Calculated properties

compound, space group, theory, calculated band-gap energy [eV]
HfZrSe4, P-3m1, HSE06@PBE, 1.1